MS-PBEl predicts that vanadium selenide (V2Se3) (space group R-3, #148) (remark: doubtful: it includes the strain energy of another functional's geometry) has an E_f of -0.7 eV/atom.
r²SCAN gives intermetallic Ta2Nb4FeIr (space group Pm, #6) an E_f of -0.2 eV/atom.
PET-MAD-S 1.6 (machine-learned potential) predicts that Au2CdSiS3Te (space group Cm) has an E_f of -0.3 eV/atom.
MACE-MPA-0 (machine-learned potential) predicts that C1 Cl2 Eu2 N2 (space group C2/m, #12) has an E_f of -1.6 eV/atom.
r²SCAN predicts that EuCuAs (space group I41md) (remark: doubtful: it includes the strain energy of another functional's geometry) has an E_f of -1.0 eV/atom.
PBEsol predicts that intermetallic AuAgSn4 (space group Imma, #74) has an E_f of -0.1 eV/atom.
r²SCAN gives RuGaF6 (space group R-3) an E_f of -2.3 eV/atom.
LDA gives BaSrSc4O8 (space group P-31m) an E_f of -3.5 eV/atom.
vdW-DF2 gives strontium bismuth selenide (Sr3Bi2Se6) (space group R-3m, #166) (remark: doubtful: it includes the strain energy of another functional's geometry) an E_f of -1.4 eV/atom.
PBEsol gives intermetallic Ti6VCrMn8 (space group I4/mmm, #139) an E_f of -0.3 eV/atom.
HSE06 gives intermetallic MgTaRuPt (space group F-43m, #216) an E_f of -0.6 eV/atom.
r²SCAN gives Y6ScBN8 (space group P2/m) an E_f of -1.4 eV/atom.
mBEEF gives intermetallic SrYMg4Ir2 (space group Amm2, #38) (remark: doubtful: it includes the strain energy of another functional's geometry) an E_f of -0.4 eV/atom.
PET-MAD-S 1.6+D3(BJ) (machine-learned potential) predicts that rubidium gold fluoride (RbAuF6) (space group R-3, #148) has an E_f of -1.7 eV/atom.
PBEsol predicts that ordered Rb0.5Na0.5ScS2 (space group P-6m2, #187) has an E_f of -1.8 eV/atom.
HSE06+D3(BJ) gives C4H6P10 (space group P21/c, #14) (remark: doubtful: it includes the strain energy of another functional's geometry) an E_f of 0.3 eV/atom.
PBEsol predicts that CoCu6Al (space group P4/mmm) has an E_f of 0.0 eV/atom.
PBEsol gives intermetallic HfTaIr6 (space group Fm-3m, #225) an E_f of -0.8 eV/atom.
r²SCAN gives TiW2TaC4 (space group C2/m) an E_f of -0.4 eV/atom.
PBEsol gives ordered Ba2.5Sr1.5CaZn (space group I4mm, #107) (29% unlike-species pairs, I4mm ordering) an E_f of 0.0 eV/atom.
PBEsol gives zirconium phosphide (ZrP12) (space group Fm-3m, #225) an E_f of 0.7 eV/atom.
RPA@r²SCAN gives intermetallic Ti7Cr6 (space group R-3m, #166) an E_f of 0.0 eV/atom.
revTPSS gives Ag3 Br6 Cl1 I2 (space group C2/m, #12) (remark: doubtful: it includes the strain energy of another functional's geometry) an E_f of -0.2 eV/atom.
BEEF-vdW predicts that intermetallic Ba6NiCu (space group P-31c, #163) has an E_f of 0.0 eV/atom.